We ran r²SCAN on BaAlSn3 (I4mm) and found that its unscreened plasma energy of free electrons is 5.53 eV, its least unscreened plasma energy over polarisations is 1.56 eV, its lowest plasmon is 11.74 eV, its sunlight absorbed by an opaque piece is 38 %, its daylight through a 10 nm film is 19 % and its width of hyperbolic range is 0.62 eV.
When Ca3Pt2Ge4 (C2/m) is calculated with r²SCAN, the unscreened plasma energy of free electrons is 3.23 eV, the least unscreened plasma energy over polarisations is 2.58 eV, the lowest plasmon is 13.78 eV, the plasmonic quality −ε1/ε2 at 633 nm is 0.16, the sunlight absorbed by an opaque piece is 48 % and the daylight through a 10 nm film is 34 %.
When intermetallic MnRh2Ir (I4/mmm, no. 139) is calculated with r²SCAN, the unscreened plasma energy of free electrons is 4.51 eV, the least unscreened plasma energy over polarisations is 2.32 eV, the plasmonic quality −ε1/ε2 at 633 nm is 0.23, the sunlight absorbed by an opaque piece is 29 %, the daylight through a 10 nm film is 9 % and the width of hyperbolic range is 0.00 eV.
We ran r²SCAN on intermetallic Ti2Rh9Zn (P4/mmm, no. 123) and found that its unscreened plasma energy of free electrons is 5.10 eV, its least unscreened plasma energy over polarisations is 4.43 eV, its lowest plasmon is 9.73 eV, its plasmonic quality −ε1/ε2 at 633 nm is 0.34, its sunlight absorbed by an opaque piece is 30 % and its daylight through a 10 nm film is 13 %.
We ran r²SCAN on Sr2Ru2Ge2C (C2/m, no. 12) and found that its unscreened plasma energy of free electrons is 3.44 eV, its least unscreened plasma energy over polarisations is 2.17 eV, its lowest plasmon is 13.01 eV, its sunlight absorbed by an opaque piece is 54 %, its daylight through a 10 nm film is 34 % and its width of hyperbolic range is 0.00 eV.
When intermetallic NbVRh6 (P4/mmm, no. 123) is calculated with r²SCAN, the unscreened plasma energy of free electrons is 5.49 eV, the least unscreened plasma energy over polarisations is 5.31 eV, the lowest plasmon is 9.66 eV, the plasmonic quality −ε1/ε2 at 633 nm is 0.06, the sunlight absorbed by an opaque piece is 31 % and the daylight through a 10 nm film is 7 %.
We ran r²SCAN on intermetallic Ti2Pd5 (C2/c, no. 15) and found that its unscreened plasma energy of free electrons is 2.60 eV, its least unscreened plasma energy over polarisations is 2.35 eV, its lowest plasmon is 9.47 eV, its sunlight absorbed by an opaque piece is 41 %, its daylight through a 10 nm film is 18 % and its width of hyperbolic range is 0.00 eV.
When the calcium platinum silver germanide Ca2Pt3AgGe4 (P-4m2, no. 115) is calculated with r²SCAN, the unscreened plasma energy of free electrons is 4.76 eV, the least unscreened plasma energy over polarisations is 2.80 eV, the lowest plasmon is 14.05 eV, the plasmonic quality −ε1/ε2 at 633 nm is 0.84, the sunlight absorbed by an opaque piece is 35 % and the daylight through a 10 nm film is 39 %.
When intermetallic Pd4CuAu4 (I4/mmm, no. 139) is calculated with r²SCAN, the unscreened plasma energy of free electrons is 6.21 eV, the lowest plasmon is 23.67 eV, the plasmonic quality −ε1/ε2 at 633 nm is 0.54, the sunlight absorbed by an opaque piece is 34 %, the daylight through a 10 nm film is 29 % and the width of hyperbolic range is 0.00 eV.
When intermetallic TiIrZn3 (P21/m, no. 11) is calculated with r²SCAN, the unscreened plasma energy of free electrons is 3.72 eV, the least unscreened plasma energy over polarisations is 3.52 eV, the lowest plasmon is 13.83 eV, the sunlight absorbed by an opaque piece is 40 %, the daylight through a 10 nm film is 18 % and the width of hyperbolic range is 0.00 eV.
We ran r²SCAN on intermetallic Y3Pd2 (P4/mbm, no. 127) and found that its unscreened plasma energy of free electrons is 2.16 eV, its least unscreened plasma energy over polarisations is 1.77 eV, its lowest plasmon is 10.51 eV, its plasmonic quality −ε1/ε2 at 633 nm is 0.31, its sunlight absorbed by an opaque piece is 41 % and its daylight through a 10 nm film is 32 %.
When intermetallic FeCo6 (I4/mmm, no. 139) is calculated with r²SCAN, the unscreened plasma energy of free electrons is 7.61 eV, the least unscreened plasma energy over polarisations is 7.27 eV, the lowest plasmon is 15.43 eV, the plasmonic quality −ε1/ε2 at 633 nm is 0.09, the sunlight absorbed by an opaque piece is 30 % and the daylight through a 10 nm film is 29 %.